{"compound": "SiO2 (amorphous, 4.1 surface OH per nm²)", "system": "C atom (in C2H6NSi; bonded to 3 H and N) of the adsorbed product of the step O-SiH(NMe2)2* → O-SiH(NMeCH2)* + HNMe2 (earlier: SiH(NMe2)3 binds at O-H and loses NMe2 as HNMe2), coverage 0.69 × 10¹⁴ cm⁻²", "method": "PBEsol ΔSCF on r²SCAN+rVV10 geometries", "remark": "not checked against measurements; one small patch, and a learned potential made the glass; the surface is metastable, as it has a lower form; the product may have lower forms", "core-level C 1s binding-energy shift (relative to C bonded to 3 H and N in gaseous SiH(NMe2)3) [eV]": 0.25}
{"compound": "clean W(110) surface", "system": "C atom (bonded to 3 H and C; C-C 1.50 Å) of intact adsorbed acetone, coverage 0.88 × 10¹⁴ cm⁻²", "method": "PBEsol ΔSCF on r²SCAN+rVV10 geometries", "remark": "not checked against measurements", "core-level C 1s binding-energy shift (relative to C bonded to 3 H and C in gaseous acetone, after adding the adsorbate-free surface's work function) [eV]": -1.63}
{"compound": "bare monoclinic-phase HfO2 (001) substrate", "system": "C atom (bonded to 2 C and O) of intact adsorbed acetylacetone (enol), coverage 0.95 × 10¹⁴ cm⁻²", "method": "r²SCAN ΔSCF on r²SCAN+rVV10 geometries", "remark": "not checked against measurements; the surface is metastable, as it has a lower form; at best metastable, as a reacted form is lower; a bond of the surface opens", "core-level C 1s binding-energy shift (relative to C bonded to O and 2 C in gaseous Hacac, 1.31, 1.38 and 1.49 Å from its heavy neighbours) [eV]": -1.04, "initial-state part of the C 1s shift (relative to C bonded to O and 2 C in gaseous Hacac, 1.31, 1.38 and 1.49 Å from its heavy neighbours) [eV]": 0.13, "final-state (screening) part of the C 1s shift (relative to C bonded to O and 2 C in gaseous Hacac, 1.31, 1.38 and 1.49 Å from its heavy neighbours) [eV]": -1.17}
{"compound": "bare Mo(110)", "system": "C atom (bonded to H, 2 C and Ru; one of 4 alike) of intact adsorbed tricarbonyl(1,3-cyclohexadiene)ruthenium, coverage 0.89 per nm²", "method": "PBEsol ΔSCF on r²SCAN+rVV10 geometries", "remark": "not checked against measurements; a charge-transfer final state, so the main line may lie higher", "core-level C 1s binding-energy shift (relative to C bonded to H, 2 C and Ru in gaseous Ru(chd)(CO)3, 1.43, 1.51 and 2.22 Å from its heavy neighbours, after adding the adsorbate-free surface's work function) [eV]": -1.38}
{"compound": "bare TiN(100)", "system": "C atom (bonded to H, 2 C and Zr; one of 5 alike) of intact adsorbed ZrCp(NMe2)3, coverage 0.86 per nm²", "method": "RPBE ΔSCF on r²SCAN+rVV10 geometries", "remark": "not checked against measurements; the hole is probably overscreened in this small cell; a charge-transfer final state, so the main line may lie higher", "core-level C 1s binding-energy shift (relative to C bonded to H, 2 C and Zr in gaseous ZrCp(NMe2)3, after adding the adsorbate-free surface's work function) [eV]": -1.79}
{"compound": "clean Ru(0001) surface", "system": "C atom (in C8H20N2Si; bonded to 3 H and C; one of 4 alike) of reacted SiH2(NEt2)2 (split into C8H20N2Si (on Ru) and 2 × H (on Ru)), coverage 0.63 × 10¹⁴ cm⁻²", "method": "RPBE ΔSCF on r²SCAN+rVV10 geometries", "remark": "not checked against measurements; other products may be lower; a charge-transfer final state, so the main line may lie higher", "core-level C 1s binding-energy shift (relative to C bonded to 3 H and C in gaseous SiH2(NEt2)2, after adding the adsorbate-free surface's work function) [eV]": -0.29}
{"compound": "Ir(111)-(2×2) with 0.25 ML of O in fcc sites", "system": "C atom (in C2H5; bonded to 3 H and C) of reacted ZnEt2 (split into C2H5Zn (on Ir) and C2H5 (on Ir)), coverage 0.98 × 10¹⁴ cm⁻²", "method": "r²SCAN ΔSCF on r²SCAN+rVV10 geometries", "remark": "not checked against measurements; other products may be lower", "core-level C 1s binding-energy shift (relative to C bonded to 3 H and C in gaseous ZnEt2, after adding the adsorbate-free surface's work function) [eV]": -1.35, "initial-state part of the C 1s shift (relative to C bonded to 3 H and C in gaseous ZnEt2, after adding the adsorbate-free surface's work function) [eV]": 0.78, "final-state (screening) part of the C 1s shift (relative to C bonded to 3 H and C in gaseous ZnEt2, after adding the adsorbate-free surface's work function) [eV]": -2.13}
{"compound": "2×1-reconstructed Si(100) slab with both atoms of every dimer singly H-terminated", "system": "C atom (in CH3O2; bonded to 2 H and 2 O) of reacted HCOOH (turned into CH3O2 (with H from the slab, on Si)), coverage 0.85 × 10¹⁴ cm⁻²", "method": "HSE06 ΔSCF on r²SCAN+rVV10 geometries", "remark": "not checked against measurements; other products may be lower", "core-level C 1s binding-energy shift (relative to C bonded to H and 2 O in gaseous HCOOH) [eV]": -3.28}
{"compound": "hydroxylated α-Al2O3 (0001) facet with bridge-bonded OH at a surface concentration of 15.3/nm²", "system": "C atom (in C7H9Ru; bonded to 2 H and 2 C) of the adsorbed product of the step O-H* + Ru(EtCp)2 → O-Ru(EtCp)* + EtCpH, coverage 0.73 × 10¹⁴ cm⁻²", "method": "PBEsol ΔSCF on r²SCAN+rVV10 geometries", "remark": "not checked against measurements; the product may have lower forms", "core-level C 1s binding-energy shift (relative to C bonded to 2 H and 2 C in gaseous Ru(EtCp)2) [eV]": -1.09}
{"compound": "bare monoclinic-phase ZrO2 (-111) substrate", "system": "C atom (bonded to 2 C and N) of intact adsorbed aniline, coverage 0.75 × 10¹⁴ cm⁻²", "method": "HSE06 ΔSCF on r²SCAN+rVV10 geometries", "remark": "not checked against measurements", "core-level C 1s binding-energy shift (relative to C bonded to N and 2 C in gaseous aniline) [eV]": -0.10}
{"compound": "bare AlN (10-10) substrate", "system": "C atom (in CH3; bonded to 3 H, and to Al of the surface) of reacted SiHMe3 (split into C2H7Si (on Al and N) and CH3 (on Al)), coverage 1.08 × 10¹⁴ cm⁻²", "method": "r²SCAN ΔSCF on r²SCAN+rVV10 geometries", "remark": "not checked against measurements; other products may be lower", "core-level C 1s binding-energy shift (relative to C bonded to 3 H and Si in gaseous SiHMe3) [eV]": -1.95, "initial-state part of the C 1s shift (relative to C bonded to 3 H and Si in gaseous SiHMe3) [eV]": -0.51, "final-state (screening) part of the C 1s shift (relative to C bonded to 3 H and Si in gaseous SiHMe3) [eV]": -1.44}
{"compound": "bare RuAl (110) substrate", "system": "C atom (bonded to H, C and N, and to Ru of the surface; one of 2 alike) of intact adsorbed pyrrole, coverage 1.00 × 10¹⁴ cm⁻²", "method": "RPBE ΔSCF on r²SCAN+rVV10 geometries", "remark": "not checked against measurements", "core-level C 1s binding-energy shift (relative to C bonded to H, N and C in gaseous pyrrole, after adding the adsorbate-free surface's work function) [eV]": -1.16}
{"compound": "bare NiAl (110) substrate", "system": "C atom (in C4H10Ga; bonded to 3 H and C; one of 2 alike) of reacted GaEt3 (split into C4H10Ga (on Al and Ni) and C2H5 (on Al and Ni)), coverage 1.08 × 10¹⁴ cm⁻²", "method": "RPBE ΔSCF on r²SCAN+rVV10 geometries", "remark": "not checked against measurements; other products may be lower", "core-level C 1s binding-energy shift (relative to C bonded to 3 H and C in gaseous GaEt3, after adding the adsorbate-free surface's work function) [eV]": -1.06}
{"compound": "bare amorphous InGaZnO4", "system": "C atom (bonded to 3 H and C; 0.6 Å above the adsorbate-free surface's top heavy atom; one of 2 alike) of intact adsorbed AlEt3, coverage 0.86 per nm²", "method": "HSE06 ΔSCF on r²SCAN+rVV10 geometries", "remark": "not checked against measurements; one small patch, and a learned potential made the glass; at best metastable, as a reacted form is lower", "core-level C 1s binding-energy shift (relative to C bonded to 3 H and C in gaseous AlEt3) [eV]": -0.59}
{"compound": "SiO2 on 4H-SiC(0001) and (000-1) (model 2)", "system": "C atom (bonded to 3 Si at 1.99 to 2.00 Å; 0.0 Å from the defect's centre; 0.4 Å into the amorphous SiO2 from the interface at the Si face (0001) of 4H-SiC) at a C dangling bond (backed by three Si, a C adatom over a second-layer C) (charge 0; spin moment 1 μB; 0.4 Å into the amorphous SiO2 from the interface at the Si face (0001) of 4H-SiC) in a stack", "method": "HSE06 ΔSCF", "remark": "atoms' shifts narrowly missed their lab check; one small model of the interface; the mean of any spin-split line; includes this model's interface dipole", "core-level C 1s binding-energy shift (relative to the mean line inside the 4H-SiC without the defect) [eV]": 0.55}
{"compound": "amorphous Si3N4 surface with 4.3 NH2 and 4.3 NH groups per nm²", "system": "C atom (in C9H10O2Ru; bonded to O and Ru, and to N of the surface) of reacted RuCpEt(CO)2 (inserted into a surface Si-N bond), coverage 0.86 × 10¹⁴ cm⁻²", "method": "HSE06 ΔSCF on r²SCAN+rVV10 geometries", "remark": "not checked against measurements; one small patch, and a learned potential made the glass; the surface is metastable, as it has a lower form; other products may be lower", "core-level C 1s binding-energy shift (relative to C bonded to O and Ru in gaseous RuCpEt(CO)2) [eV]": -2.40}